Computed values

Formula	System	Functional	Remark	C_Q (e²qQ/h) of ¹¹⁵In [MHz]	ηQ
am-InGaZnO4	In atom (bonded to 6 O; 3.74 Å from the defect) at interstitial H (charge -1; as H on metal; nearest metals Ga at 1.7 Å, Zn at 1.8 Å, Ga at 2.9 Å, Zn at 2.9 Å and Ga at 3.2 Å)	DFT-r2SCAN	such values missed their lab check, which had only other elements; a learned potential made the glass; usually not the lowest form at this charge	204	0.03